## Sr2PtGe (space group Amm2)
r2SCAN+rVV10 results
density: 6.55 g/cm³
energy above competing phases: 36 meV/atom
cohesive energy: 4.31 eV/atom
states at Fermi level: 0.52 per eV per atom

## Fe2Ni7 (space group P-31m)
DFT-r2SCAN results
density: 8.91 g/cm³
energy above competing phases: 79 meV/atom
cohesive energy: 4.69 eV/atom
states at Fermi level: 0.78 per eV per atom

## hexagonal Fe₇Mn₃Ge₆ (space group P-62m)
DFT-r2SCAN results
density: 7.76 g/cm³
energy above competing phases: 77 meV/atom
cohesive energy: 4.14 eV/atom
states at Fermi level: 0.54 per eV per atom

## tetragonal Ti₄SiSb₂ (space group I4/mcm)
DFT-r2SCAN results
density: 5.91 g/cm³
energy above competing phases: -1 meV/atom
cohesive energy: 4.76 eV/atom
states at Fermi level: 0.82 per eV per atom